Calculated properties

DFT-HSE06 predicts that a (001) film of LaCa4Se5 (≈15-Å-thick layer, film plane {100} in the underlying cubic frame, outermost Ca exchanged for Mg) has a work function of 3.56 eV.
r²SCAN+rVV10 predicts that the (110) facet of CrNb4N5 (I4/m) (9.7-Å-thick slab) has a work function of 3.48 eV.
DFT-PBEsol predicts that the (110) facet of Cu3Ag (P4/mmm) (9.5-Å-thick slab) (remark: doubtful) has a work function of 4.58 eV.
DFT-PBEsol gives the (11-20) surface of Sc2SbSe (R-3m) (9.9 Å film) a work function of 3.69 eV.
DFT-PBEsol predicts that the (100) facet of IrCr (Cmmm) (5.7-Å-thick slab) has a work function of 4.71 eV.
vdW-DF-C09 predicts that the (010) facet of CuV3 (Cmmm) (9.7-Å-thick slab) has a work function of 4.21 eV.
optB86b-vdW gives the (110) surface of WPt4 (I4/m) (4.4 Å film) a work function of 5.51 eV.
HISS predicts that a sheet of ditungsten trinitride has a work function of 7.80 eV.